DFT results

At the r²SCAN level, LaAu$_{2}$ZnGa$_{2}$ [P$\bar{3}$m1] shows a calculated band gap of 0.00 eV.
According to TM, Cu$_{2}$ZnSiSSe$_{3}$ [Cm] has a calculated band gap of 0.77 eV.